Computed values

Task: estimate the r²SCAN result for rhombohedral PbPuF$_6$ (R$\bar{3}$m).
Answer: cell volume per atom 24.4 Å³/atom

Q: What does r²SCAN give for orthorhombic Sr$_5$Ca$_6$La (Immm)?
A: The cell volume per atom is 48.0 Å³/atom.